Relaxed structures from a DFT study of Zr at the Σ7 (321)[-111] symmetric tilt grain boundary in fcc Cu

They can include metastable forms and reference structures, such as a clean host or a free molecule. Learned potentials proposed many of the starting structures, and made any amorphous part.

A periodic cell (Cu199Zr), relaxed in r2SCAN with the first 32 atoms held:
200
Lattice="8.2576 -3.8621 0 8.2576 7.7243 0 0 0 24.3917" pbc="T T T"
Cu 5.228 -0.902 0.662
Cu 3.164 2.96 0.662
Cu 9.357 2.96 0.662
Cu 7.293 6.822 0.662
Cu 3.298 0.558 1.048
Cu 9.491 0.558 1.048
Cu 7.427 4.42 1.048
Cu 13.62 4.42 1.048
Cu 9.492 -2.159 1.667
Cu 7.427 1.703 1.667
Cu 13.621 1.704 1.667
Cu 11.556 5.566 1.667
Cu 7.43 -0.774 1.836
Cu 5.365 3.088 1.836
Cu 11.559 3.088 1.836
Cu 9.494 6.95 1.836
Cu 4.968 -0.919 22.712
Cu 11.162 -0.919 22.712
Cu 9.097 2.943 22.712
Cu 15.29 2.943 22.712
Cu 6.919 -2.384 23.582
Cu 4.854 1.478 23.582
Cu 11.048 1.478 23.582
Cu 8.983 5.34 23.582
Cu 0.879 0.191 23.867
Cu 7.073 0.191 23.867
Cu 5.008 4.053 23.867
Cu 11.202 4.053 23.867
Cu 2.865 -1.233 23.986
Cu 9.059 -1.233 23.986
Cu 6.994 2.629 23.986
Cu 13.188 2.629 23.986
Cu 7.431 -3.182 2.491
Cu 5.368 0.685 2.491
Cu 11.564 0.682 2.494
Cu 9.497 4.545 2.488
Cu 5.386 -1.781 2.999
Cu 3.323 2.083 3.002
Cu 9.517 2.081 2.998
Cu 7.45 5.94 3.002
Cu 3.29 -0.414 3.404
Cu 9.485 -0.413 3.406
Cu 7.42 3.448 3.412
Cu 13.616 3.446 3.41
Cu 1.238 0.911 3.935
Cu 7.434 0.919 3.939
Cu 5.373 4.777 3.946
Cu 11.563 4.771 3.932
Cu 7.442 -1.536 4.36
Cu 5.381 2.331 4.373
Cu 11.576 2.331 4.36
Cu 9.504 6.186 4.362
Cu 5.361 -0.144 4.871
Cu 11.56 -0.143 4.882
Cu 9.495 3.719 4.875
Cu 15.686 3.71 4.878
Cu 3.305 1.227 5.347
Cu 9.504 1.234 5.345
Cu 13.63 5.085 5.35
Cu 7.439 5.086 5.367
Cu 3.295 -1.272 5.777
Cu 9.495 -1.262 5.787
Cu 7.437 2.608 5.807
Cu 13.632 2.6 5.807
Cu 1.238 0.101 6.292
Cu 7.432 0.109 6.285
Cu 5.379 3.967 6.319
Cu 11.57 3.968 6.296
Cu 7.428 -2.372 6.774
Cu 5.369 1.505 6.787
Cu 11.57 1.515 6.767
Cu 9.494 5.364 6.789
Cu 5.352 -0.98 7.224
Cu 3.307 2.889 7.241
Cu 9.51 2.904 7.248
Cu 7.439 6.754 7.261
Cu 3.305 0.371 7.689
Cu 9.5 0.4 7.691
Cu 13.64 4.244 7.739
Cu 7.443 4.248 7.763
Cu 9.486 -2.105 8.149
Cu 7.434 1.77 8.171
Cu 13.637 1.761 8.186
Cu 11.559 5.615 8.155
Cu 7.402 -0.738 8.633
Cu 5.374 3.128 8.735
Cu 11.586 3.147 8.703
Cu 9.507 7.01 8.697
Cu 7.429 -3.158 9.249
Cu 5.339 0.673 9.193
Cu 11.556 0.7 9.168
Cu 9.493 4.568 9.24
Cu 5.392 -1.791 9.573
Cu 3.314 2.036 9.56
Cu 9.538 2.092 9.57
Cu 7.473 5.961 9.597
Cu 3.309 -0.507 10.046
Cu 9.429 -0.469 10.002
Cu 7.459 3.357 10.149
Cu 13.64 3.36 10.123
Cu 7.39 0.871 10.46
Cu 1.263 0.959 10.517
Cu 5.385 4.791 10.534
Cu 11.574 4.821 10.51
Cu 5.535 2.3 11.339
Cu 7.605 -1.468 11.434
Cu 11.666 2.458 11.399
Cu 9.643 6.281 11.386
Cu 5.38 -0.245 11.622
Cu 9.476 3.711 11.665
Cu 15.68 3.683 11.667
Zr 11.433 -0.253 11.754
Cu 3.392 1.043 11.816
Cu 9.341 1.3 11.759
Cu 7.5 5.12 11.802
Cu 13.693 5.086 11.782
Cu 9.242 -2.918 12.87
Cu 7.143 0.874 12.858
Cu 13.44 0.993 12.904
Cu 11.308 4.778 12.862
Cu 7.055 3.282 13.193
Cu 13.242 3.348 13.286
Cu 2.85 -0.585 13.36
Cu 9.102 -0.496 13.35
Cu 4.965 -1.712 13.862
Cu 2.886 2.057 13.948
Cu 9.122 2.149 13.887
Cu 7.084 6.077 13.878
Cu 7.042 -3.054 14.035
Cu 4.96 0.745 14.029
Cu 9.101 4.645 14.039
Cu 11.174 0.759 14.233
Cu 7.005 -0.67 14.739
Cu 4.96 3.173 14.653
Cu 11.171 3.188 14.72
Cu 9.093 7.072 14.752
Cu 7.007 1.792 15.197
Cu 13.228 1.799 15.235
Cu 11.135 5.619 15.246
Cu 9.055 -2.072 15.253
Cu 7.049 4.28 15.586
Cu 13.246 4.286 15.639
Cu 2.911 0.382 15.704
Cu 9.094 0.432 15.684
Cu 4.954 -0.926 16.164
Cu 11.155 -0.926 16.19
Cu 9.098 2.955 16.159
Cu 15.286 2.952 16.168
Cu 7.015 -2.324 16.607
Cu 4.958 1.536 16.572
Cu 11.155 1.554 16.643
Cu 9.079 5.397 16.599
Cu 0.835 0.147 17.126
Cu 7.027 0.152 17.106
Cu 4.976 4.003 17.082
Cu 11.166 4.006 17.117
Cu 2.895 -1.242 17.611
Cu 9.088 -1.223 17.604
Cu 7.029 2.641 17.561
Cu 13.224 2.638 17.59
Cu 2.902 1.259 18.041
Cu 9.091 1.267 18.042
Cu 7.029 5.116 18.013
Cu 13.224 5.121 18.032
Cu 4.961 -0.105 18.524
Cu 11.158 -0.102 18.535
Cu 9.089 3.756 18.53
Cu 15.283 3.755 18.533
Cu 7.03 -1.498 19.019
Cu 4.971 2.363 19
Cu 11.162 2.367 19.036
Cu 9.092 6.221 19.02
Cu 9.09 -2.897 19.485
Cu 7.027 0.971 19.47
Cu 13.223 0.964 19.468
Cu 11.156 4.822 19.485
Cu 2.895 -0.388 19.968
Cu 9.09 -0.386 19.972
Cu 7.024 3.473 19.955
Cu 13.22 3.475 19.968
Cu 4.966 -1.762 20.393
Cu 2.905 2.1 20.395
Cu 9.096 2.099 20.399
Cu 7.03 5.957 20.389
Cu 7.02 -3.133 20.924
Cu 4.958 0.73 20.917
Cu 11.151 0.729 20.924
Cu 9.084 4.59 20.922
Cu 4.985 3.163 21.45
Cu 7.049 -0.696 21.454
Cu 11.18 3.162 21.467
Cu 9.113 7.023 21.459
Cu 9.076 -2.094 21.804
Cu 7.012 1.77 21.799
Cu 13.208 1.767 21.799
Cu 11.141 5.631 21.801
Cu 2.901 0.503 22.337
Cu 9.092 0.503 22.341
Cu 7.028 4.363 22.333
Cu 13.222 4.366 22.338

A periodic cell (Cu199Zr), relaxed in r2SCAN with the first 32 atoms held:
200
Lattice="8.2576 -3.8621 0 8.2576 7.7243 0 0 0 24.3917" pbc="T T T"
Cu 5.228 -0.902 0.662
Cu 3.164 2.96 0.662
Cu 9.357 2.96 0.662
Cu 7.293 6.822 0.662
Cu 3.298 0.558 1.048
Cu 9.491 0.558 1.048
Cu 7.427 4.42 1.048
Cu 13.62 4.42 1.048
Cu 9.492 -2.159 1.667
Cu 7.427 1.703 1.667
Cu 13.621 1.704 1.667
Cu 11.556 5.566 1.667
Cu 7.43 -0.774 1.836
Cu 5.365 3.088 1.836
Cu 11.559 3.088 1.836
Cu 9.494 6.95 1.836
Cu 4.968 -0.919 22.712
Cu 11.162 -0.919 22.712
Cu 9.097 2.943 22.712
Cu 15.29 2.943 22.712
Cu 6.919 -2.384 23.582
Cu 4.854 1.478 23.582
Cu 11.048 1.478 23.582
Cu 8.983 5.34 23.582
Cu 0.879 0.191 23.867
Cu 7.073 0.191 23.867
Cu 5.008 4.053 23.867
Cu 11.202 4.053 23.867
Cu 2.865 -1.233 23.986
Cu 9.059 -1.233 23.986
Cu 6.994 2.629 23.986
Cu 13.188 2.629 23.986
Cu 7.424 -3.18 2.498
Cu 5.358 0.689 2.49
Cu 11.553 0.682 2.498
Cu 9.486 4.548 2.488
Cu 5.377 -1.773 3.001
Cu 3.307 2.087 3.004
Cu 9.5 2.083 3.001
Cu 7.437 5.943 3.011
Cu 3.265 -0.41 3.399
Cu 9.462 -0.41 3.409
Cu 7.395 3.455 3.414
Cu 13.596 3.454 3.415
Cu 1.213 0.924 3.946
Cu 7.405 0.925 3.941
Cu 11.539 4.79 3.931
Cu 5.346 4.786 3.959
Cu 7.416 -1.527 4.375
Cu 5.347 2.342 4.379
Cu 11.546 2.342 4.353
Cu 9.479 6.197 4.375
Cu 5.315 -0.132 4.871
Cu 11.52 -0.139 4.889
Cu 9.452 3.725 4.871
Cu 15.653 3.721 4.89
Cu 3.269 1.233 5.349
Cu 9.454 1.232 5.354
Cu 7.396 5.096 5.387
Cu 13.597 5.105 5.357
Cu 9.45 -1.25 5.813
Cu 3.262 -1.242 5.801
Cu 7.374 2.618 5.811
Cu 13.588 2.619 5.816
Cu 1.205 0.126 6.303
Cu 7.36 0.115 6.285
Cu 5.317 3.984 6.343
Cu 11.522 4.004 6.263
Cu 7.379 -2.352 6.8
Cu 5.299 1.514 6.798
Cu 11.501 1.532 6.765
Cu 9.446 5.372 6.8
Cu 5.312 -0.951 7.248
Cu 9.429 2.906 7.224
Cu 3.248 2.902 7.264
Cu 7.406 6.783 7.268
Cu 3.246 0.407 7.738
Cu 9.388 0.38 7.737
Cu 13.581 4.274 7.745
Cu 7.388 4.26 7.791
Cu 9.415 -2.094 8.202
Cu 7.334 1.759 8.169
Cu 13.607 1.799 8.185
Cu 11.498 5.687 8.171
Cu 11.463 3.275 8.602
Cu 7.345 -0.72 8.691
Cu 9.44 7.022 8.694
Cu 5.331 3.125 8.763
Cu 7.318 -3.136 9.293
Cu 5.263 0.695 9.257
Cu 9.398 4.633 9.282
Zr 11.444 0.792 9.446
Cu 9.297 2.213 9.534
Cu 5.299 -1.761 9.585
Cu 3.211 2.009 9.606
Cu 7.393 6.004 9.632
Cu 13.478 3.314 10.13
Cu 9.306 -0.658 10.225
Cu 3.231 -0.555 10.152
Cu 7.334 3.375 10.196
Cu 7.341 0.889 10.512
Cu 11.475 4.716 10.527
Cu 1.132 0.825 10.553
Cu 5.445 4.812 10.647
Cu 5.425 2.362 11.458
Cu 9.655 6.264 11.566
Cu 7.466 -1.501 11.702
Cu 5.279 -0.195 11.694
Cu 9.515 1.211 11.672
Cu 9.474 3.648 11.686
Cu 15.594 3.67 11.727
Cu 13.574 5.068 11.742
Cu 3.259 1.203 11.788
Cu 7.57 5.111 11.828
Cu 11.518 -0.246 11.904
Cu 11.674 2.379 11.871
Cu 1.015 0.878 12.906
Cu 7.215 0.864 12.86
Cu 11.352 4.767 12.894
Cu 5.198 4.771 12.955
Cu 7.131 3.266 13.222
Cu 3.013 -0.553 13.312
Cu 9.233 -0.539 13.264
Cu 13.386 3.361 13.346
Cu 9.212 2.101 13.826
Cu 5.082 -1.741 13.867
Cu 2.995 2.087 13.929
Cu 7.146 6.003 13.908
Cu 7.138 -3.11 14.121
Cu 5.056 0.737 14.082
Cu 9.179 4.59 14.066
Cu 11.261 0.73 14.172
Cu 7.135 -0.703 14.702
Cu 5.058 3.143 14.724
Cu 11.259 3.152 14.702
Cu 9.197 7.012 14.733
Cu 9.166 -2.091 15.241
Cu 7.106 1.761 15.202
Cu 11.23 5.618 15.236
Cu 13.3 1.775 15.263
Cu 9.186 0.401 15.642
Cu 7.119 4.249 15.625
Cu 2.992 0.382 15.677
Cu 13.313 4.27 15.673
Cu 9.174 2.921 16.131
Cu 5.048 -0.936 16.155
Cu 11.235 -0.936 16.187
Cu 15.364 2.933 16.181
Cu 7.096 -2.335 16.608
Cu 5.034 1.513 16.598
Cu 11.221 1.524 16.619
Cu 9.152 5.368 16.592
Cu 0.906 0.129 17.115
Cu 7.103 0.132 17.097
Cu 5.037 3.989 17.113
Cu 11.224 3.986 17.106
Cu 2.96 -1.251 17.594
Cu 9.154 -1.238 17.596
Cu 7.094 2.62 17.57
Cu 13.281 2.624 17.607
Cu 2.96 1.245 18.037
Cu 9.152 1.249 18.026
Cu 7.086 5.105 18.024
Cu 13.28 5.112 18.036
Cu 5.014 -0.121 18.524
Cu 11.206 -0.117 18.539
Cu 9.141 3.737 18.518
Cu 15.335 3.747 18.536
Cu 7.081 -1.508 19.018
Cu 5.019 2.349 19.012
Cu 11.208 2.351 19.023
Cu 9.143 6.208 19.011
Cu 9.134 -2.908 19.481
Cu 7.07 0.956 19.468
Cu 13.264 0.953 19.481
Cu 11.197 4.812 19.478
Cu 2.932 -0.398 19.964
Cu 9.126 -0.393 19.969
Cu 7.064 3.464 19.957
Cu 13.255 3.468 19.974
Cu 5 -1.769 20.393
Cu 2.939 2.092 20.395
Cu 9.129 2.092 20.391
Cu 7.065 5.953 20.39
Cu 7.048 -3.137 20.924
Cu 4.985 0.722 20.918
Cu 11.177 0.724 20.924
Cu 9.112 4.583 20.916
Cu 7.067 -0.703 21.46
Cu 5.004 3.155 21.458
Cu 11.196 3.156 21.464
Cu 9.13 7.017 21.459
Cu 9.096 -2.096 21.8
Cu 7.032 1.766 21.796
Cu 13.225 1.764 21.801
Cu 11.159 5.628 21.798
Cu 2.911 0.499 22.333
Cu 9.105 0.502 22.337
Cu 7.041 4.361 22.33
Cu 13.233 4.365 22.338

A periodic cell (Cu199Zr), relaxed in r2SCAN with the first 32 atoms held:
200
Lattice="8.2576 -3.8621 0 8.2576 7.7243 0 0 0 24.3917" pbc="T T T"
Cu 5.228 -0.902 0.662
Cu 3.164 2.96 0.662
Cu 9.357 2.96 0.662
Cu 7.293 6.822 0.662
Cu 3.298 0.558 1.048
Cu 9.491 0.558 1.048
Cu 7.427 4.42 1.048
Cu 13.62 4.42 1.048
Cu 9.492 -2.159 1.667
Cu 7.427 1.703 1.667
Cu 13.621 1.704 1.667
Cu 11.556 5.566 1.667
Cu 7.43 -0.774 1.836
Cu 5.365 3.088 1.836
Cu 11.559 3.088 1.836
Cu 9.494 6.95 1.836
Cu 4.968 -0.919 22.712
Cu 11.162 -0.919 22.712
Cu 9.097 2.943 22.712
Cu 15.29 2.943 22.712
Cu 6.919 -2.384 23.582
Cu 4.854 1.478 23.582
Cu 11.048 1.478 23.582
Cu 8.983 5.34 23.582
Cu 0.879 0.191 23.867
Cu 7.073 0.191 23.867
Cu 5.008 4.053 23.867
Cu 11.202 4.053 23.867
Cu 2.865 -1.233 23.986
Cu 9.059 -1.233 23.986
Cu 6.994 2.629 23.986
Cu 13.188 2.629 23.986
Cu 7.433 -3.178 2.491
Cu 5.369 0.69 2.488
Cu 11.564 0.687 2.493
Cu 9.498 4.552 2.474
Cu 5.39 -1.774 2.997
Cu 3.325 2.091 3
Cu 9.521 2.088 2.994
Cu 7.453 5.949 2.999
Cu 3.294 -0.402 3.399
Cu 9.488 -0.406 3.404
Cu 7.421 3.456 3.401
Cu 13.613 3.454 3.409
Cu 1.244 0.927 3.94
Cu 7.439 0.925 3.932
Cu 5.373 4.79 3.944
Cu 11.568 4.791 3.937
Cu 7.449 -1.524 4.361
Cu 5.385 2.344 4.364
Cu 11.578 2.341 4.371
Cu 9.513 6.203 4.352
Cu 9.496 3.741 4.842
Cu 5.371 -0.127 4.867
Cu 11.565 -0.127 4.883
Cu 15.688 3.724 4.877
Cu 9.509 1.24 5.34
Cu 3.317 1.251 5.348
Cu 13.639 5.108 5.347
Cu 7.44 5.102 5.354
Cu 3.316 -1.232 5.784
Cu 9.508 -1.243 5.794
Cu 7.436 2.619 5.788
Cu 13.633 2.616 5.806
Cu 1.249 0.119 6.286
Cu 7.446 0.125 6.284
Cu 5.381 3.988 6.308
Cu 11.577 3.994 6.291
Cu 7.445 -2.346 6.771
Cu 5.37 1.528 6.776
Cu 11.572 1.522 6.803
Cu 9.505 5.395 6.755
Cu 5.386 -0.938 7.235
Cu 9.51 2.929 7.164
Cu 3.326 2.929 7.262
Cu 7.448 6.77 7.258
Cu 3.311 0.427 7.71
Cu 9.517 0.405 7.706
Cu 7.445 4.257 7.739
Cu 13.647 4.283 7.711
Cu 9.518 -2.082 8.146
Cu 11.586 5.67 8.139
Cu 7.412 1.777 8.152
Cu 13.64 1.77 8.178
Cu 7.456 -0.711 8.661
Cu 5.384 3.16 8.717
Cu 11.593 3.17 8.696
Cu 9.524 7.037 8.696
Cu 9.518 4.603 9.12
Cu 7.463 -3.127 9.21
Cu 5.331 0.715 9.195
Cu 11.54 0.754 9.304
Cu 9.471 2.145 9.439
Cu 5.422 -1.737 9.583
Cu 3.33 2.123 9.6
Cu 7.497 5.952 9.596
Cu 13.728 3.423 10.016
Cu 9.495 -0.459 10.079
Cu 3.313 -0.441 10.07
Cu 7.461 3.355 10.166
Cu 7.379 0.877 10.487
Cu 1.236 1.003 10.503
Cu 5.411 4.799 10.525
Cu 11.608 4.879 10.464
Cu 5.499 2.325 11.341
Cu 7.563 -1.448 11.425
Cu 11.925 2.554 11.362
Cu 9.627 6.408 11.372
Cu 9.545 3.97 11.457
Cu 5.279 -0.231 11.666
Cu 11.611 -0.229 11.687
Cu 15.653 3.687 11.656
Cu 3.325 1.211 11.798
Cu 7.48 5.127 11.815
Cu 13.676 5.055 11.775
Zr 9.606 1.466 11.881
Cu 11.344 4.728 12.843
Cu 7.109 0.819 12.885
Cu 0.989 0.857 12.864
Cu 13.356 0.926 12.885
Cu 7.037 3.243 13.178
Cu 2.924 -0.596 13.261
Cu 9.065 -0.625 13.322
Cu 13.273 3.327 13.336
Cu 4.994 -1.742 13.865
Cu 2.896 2.117 13.885
Cu 7.046 5.987 13.898
Cu 9.113 4.576 13.958
Cu 7.061 -3.114 14.055
Cu 4.926 0.724 14.07
Cu 11.149 0.7 14.135
Cu 8.971 2.115 14.151
Cu 11.138 3.125 14.693
Cu 4.965 3.151 14.693
Cu 9.11 6.985 14.697
Cu 7.023 -0.72 14.752
Cu 13.214 1.752 15.239
Cu 11.144 5.59 15.2
Cu 9.076 -2.151 15.251
Cu 6.923 1.731 15.257
Cu 2.901 0.368 15.637
Cu 7.066 4.219 15.599
Cu 13.237 4.252 15.649
Cu 9.092 0.334 15.714
Cu 11.159 -0.967 16.18
Cu 4.961 -0.948 16.159
Cu 15.294 2.916 16.162
Cu 9.104 2.941 16.3
Cu 7.021 -2.361 16.61
Cu 4.924 1.498 16.61
Cu 11.147 1.504 16.608
Cu 9.09 5.369 16.581
Cu 0.838 0.099 17.114
Cu 7.02 0.113 17.133
Cu 4.972 3.975 17.09
Cu 11.179 3.988 17.109
Cu 2.901 -1.259 17.575
Cu 9.088 -1.272 17.612
Cu 7.018 2.605 17.597
Cu 13.225 2.608 17.585
Cu 2.891 1.22 18.04
Cu 7.035 5.089 18.014
Cu 13.23 5.1 18.034
Cu 9.088 1.223 18.064
Cu 4.955 -0.133 18.534
Cu 11.154 -0.132 18.529
Cu 15.283 3.727 18.529
Cu 9.095 3.753 18.578
Cu 7.031 -1.525 19.027
Cu 4.964 2.34 19.014
Cu 11.163 2.344 19.014
Cu 9.101 6.202 19.015
Cu 9.088 -2.924 19.485
Cu 7.021 0.942 19.493
Cu 13.222 0.945 19.468
Cu 11.165 4.814 19.481
Cu 2.897 -0.41 19.97
Cu 9.089 -0.41 19.981
Cu 7.023 3.455 19.97
Cu 13.22 3.456 19.964
Cu 4.969 -1.778 20.399
Cu 2.902 2.082 20.393
Cu 9.095 2.083 20.404
Cu 7.034 5.943 20.389
Cu 7.021 -3.149 20.921
Cu 4.954 0.718 20.923
Cu 11.152 0.717 20.917
Cu 9.088 4.587 20.937
Cu 7.05 -0.714 21.465
Cu 4.984 3.152 21.455
Cu 11.179 3.152 21.455
Cu 9.115 7.014 21.459
Cu 9.077 -2.107 21.807
Cu 7.009 1.757 21.809
Cu 13.207 1.76 21.799
Cu 11.144 5.621 21.806
Cu 2.9 0.498 22.338
Cu 9.094 0.5 22.343
Cu 7.027 4.36 22.336
Cu 13.223 4.359 22.336

A slab (Cu199Zr), relaxed in r2SCAN with the first 32 atoms held:
200
Lattice="8.2576 -3.8621 0 8.2576 7.7243 0 0 0 36.37" pbc="T T F"
Cu 4.974 -0.899 16.291
Cu 11.168 -0.899 16.291
Cu 9.103 2.963 16.291
Cu 15.297 2.963 16.291
Cu 6.921 -2.365 17.173
Cu 4.856 1.497 17.173
Cu 11.05 1.497 17.173
Cu 8.985 5.359 17.173
Cu 0.884 0.216 17.443
Cu 7.078 0.216 17.443
Cu 5.014 4.078 17.443
Cu 11.207 4.078 17.443
Cu 2.869 -1.207 17.562
Cu 9.063 -1.207 17.562
Cu 6.998 2.655 17.562
Cu 13.192 2.655 17.562
Cu 5.237 -0.889 18.631
Cu 11.431 -0.889 18.631
Cu 9.366 2.973 18.631
Cu 15.559 2.973 18.631
Cu 3.312 0.571 19.028
Cu 9.506 0.571 19.028
Cu 7.441 4.433 19.028
Cu 13.635 4.433 19.028
Cu 9.502 -2.153 19.629
Cu 7.438 1.709 19.629
Cu 13.631 1.709 19.629
Cu 11.566 5.571 19.629
Cu 7.442 -0.772 19.793
Cu 5.377 3.09 19.793
Cu 11.571 3.09 19.793
Cu 9.506 6.952 19.793
Cu 9.114 -2.841 6.508
Cu 7.049 1.021 6.506
Cu 13.242 1.021 6.507
Cu 11.178 4.883 6.509
Cu 2.888 -0.374 6.901
Cu 9.081 -0.374 6.901
Cu 7.016 3.488 6.9
Cu 13.209 3.488 6.901
Cu 4.952 -1.745 7.31
Cu 2.888 2.117 7.31
Cu 9.081 2.116 7.31
Cu 7.016 5.979 7.31
Cu 7.005 -3.139 7.755
Cu 4.941 0.723 7.754
Cu 11.134 0.723 7.754
Cu 9.069 4.585 7.754
Cu 6.992 -0.69 8.221
Cu 4.927 3.172 8.222
Cu 11.12 3.172 8.222
Cu 9.056 7.034 8.221
Cu 9.063 -2.032 8.763
Cu 6.998 1.83 8.762
Cu 13.191 1.83 8.762
Cu 11.127 5.693 8.763
Cu 2.888 0.46 9.226
Cu 9.081 0.459 9.226
Cu 7.016 4.322 9.226
Cu 13.209 4.322 9.225
Cu 4.957 -0.919 9.695
Cu 11.151 -0.919 9.695
Cu 9.086 2.943 9.695
Cu 15.279 2.943 9.695
Cu 7.018 -2.303 10.171
Cu 4.954 1.559 10.171
Cu 11.147 1.559 10.172
Cu 9.082 5.421 10.172
Cu 0.829 0.166 10.643
Cu 7.022 0.166 10.642
Cu 4.958 4.028 10.643
Cu 11.151 4.028 10.642
Cu 2.897 -1.209 11.13
Cu 9.09 -1.209 11.13
Cu 7.026 2.653 11.129
Cu 13.219 2.653 11.13
Cu 2.897 1.278 11.597
Cu 9.09 1.278 11.597
Cu 7.026 5.14 11.597
Cu 13.219 5.14 11.597
Cu 4.96 -0.094 12.08
Cu 11.154 -0.094 12.08
Cu 9.089 3.768 12.08
Cu 15.282 3.769 12.08
Cu 7.032 -1.478 12.573
Cu 4.968 2.384 12.573
Cu 11.161 2.384 12.573
Cu 9.097 6.246 12.574
Cu 9.091 -2.877 13.033
Cu 7.027 0.986 13.033
Cu 13.22 0.986 13.033
Cu 11.155 4.847 13.033
Cu 2.897 -0.372 13.523
Cu 9.09 -0.372 13.523
Cu 7.026 3.49 13.523
Cu 13.218 3.49 13.524
Cu 4.971 -1.743 13.962
Cu 2.906 2.119 13.963
Cu 9.1 2.119 13.963
Cu 7.035 5.982 13.962
Cu 7.027 -3.118 14.481
Cu 4.963 0.745 14.481
Cu 11.156 0.744 14.481
Cu 9.091 4.607 14.482
Cu 7.052 -0.684 15.021
Cu 4.988 3.179 15.02
Cu 11.181 3.179 15.02
Cu 9.117 7.041 15.022
Cu 9.082 -2.076 15.37
Cu 7.018 1.786 15.37
Cu 13.21 1.786 15.37
Cu 11.147 5.648 15.37
Cu 2.908 0.519 15.898
Cu 9.101 0.519 15.898
Cu 7.036 4.38 15.895
Cu 13.23 4.381 15.898
Cu 7.446 -3.176 20.482
Cu 5.38 0.692 20.474
Cu 11.574 0.685 20.482
Cu 9.508 4.55 20.472
Cu 5.4 -1.769 20.978
Cu 3.332 2.092 20.982
Cu 9.525 2.087 20.979
Cu 7.46 5.947 20.985
Cu 3.294 -0.41 21.379
Cu 9.492 -0.412 21.39
Cu 7.424 3.451 21.389
Cu 13.622 3.452 21.389
Cu 1.249 0.93 21.921
Cu 7.441 0.925 21.916
Cu 5.376 4.787 21.926
Cu 11.571 4.79 21.909
Cu 11.58 2.342 22.339
Cu 9.514 6.204 22.345
Cu 7.455 -1.522 22.353
Cu 5.385 2.346 22.352
Cu 5.36 -0.135 22.858
Cu 11.561 -0.141 22.882
Cu 9.492 3.721 22.858
Cu 15.693 3.72 22.873
Cu 3.314 1.237 23.332
Cu 9.503 1.23 23.335
Cu 7.439 5.091 23.349
Cu 13.638 5.103 23.329
Cu 3.307 -1.238 23.783
Cu 9.501 -1.25 23.804
Cu 7.426 2.611 23.792
Cu 13.632 2.616 23.79
Cu 1.254 0.13 24.29
Cu 7.418 0.115 24.279
Cu 5.367 3.987 24.317
Cu 11.568 4.001 24.262
Cu 7.441 -2.352 24.771
Cu 5.359 1.513 24.763
Cu 11.566 1.528 24.769
Cu 9.505 5.374 24.755
Cu 5.368 -0.97 25.242
Cu 9.495 2.881 25.226
Cu 3.31 2.896 25.282
Cu 7.462 6.748 25.252
Cu 3.299 0.418 25.725
Cu 9.464 0.381 25.724
Cu 7.442 4.245 25.749
Cu 13.634 4.265 25.71
Cu 9.489 -2.078 26.213
Cu 7.386 1.759 26.173
Cu 13.672 1.803 26.181
Cu 11.557 5.699 26.167
Cu 11.538 3.279 26.637
Cu 7.406 -0.711 26.694
Cu 5.398 3.16 26.721
Cu 9.491 7.033 26.686
Cu 9.485 4.579 27.137
Cu 7.421 -3.201 27.159
Cu 5.345 0.672 27.161
Zr 11.548 0.797 27.482
Cu 5.333 -1.837 27.61
Cu 9.308 2.137 27.553
Cu 3.246 1.988 27.676
Cu 7.41 5.885 27.663
Cu 3.269 -0.503 28.145
Cu 13.566 3.349 28.116
Cu 9.369 -0.567 28.212
Cu 7.356 3.421 28.222
Cu 7.407 0.926 28.643
Cu 11.543 4.797 28.602
Cu 1.187 0.9 28.655
Cu 5.476 4.853 28.956
Cu 7.344 -1.6 29.093
Cu 5.336 2.308 29.085
Cu 9.528 6.203 29.08
Cu 9.555 3.69 29.446
Cu 5.345 -0.202 29.48
Cu 15.643 3.65 29.5
Cu 11.789 2.493 29.564
Cu 9.707 1.249 29.74
Cu 11.669 -0.206 29.85
Cu 3.315 1.154 29.904
Cu 13.585 5.007 29.886
Cu 7.639 5.084 29.997
